| compound | case | method | remark | initial-state adsorption energy ΔE_ads (negative if energetically favourable) [eV] | energy of reaction ΔEr (reactants and products both separated) [eV] | overall reaction energy at the most favourable site found (isolated reactants → isolated products) [eV] | reaction energy ΔE from non-interacting reactants to adsorbed products, desorption not included [eV] | energy required to desorb the gaseous product [eV] |
|---|---|---|---|---|---|---|---|---|
| α-cristobalite SiO₂(101) slab with 4.9 single Si–OH groups per square nanometer of surface | reaction Y-O-H* + SiH(NMe2)3 → Y-O-SiH(NMe2)2* + HNMe2 (next cycle's ligand exchange; following O-H* + YCp3 → O-Y(C5H5)2* + CpH and then O-Y(C5H5)2* + H2O → O-Y(C5H5)(OH)* + CpH and then O-Y(C5H5)(OH)* + H2O → O-Y(OH)2* + CpH; the grafted Y is bonded to three O and one OH of the surface), simulation box cross-sectional area: 1.63 nm2 | r2SCAN+rVV10 | not checked against measurements; a surface group had already gained or lost an atom, unlike in the equation; the reference surface relaxed to a lower form; the starting fragment isn't quite the equation's | -1.20 | -0.89 | -1.65 | -1.20 | 0.31 |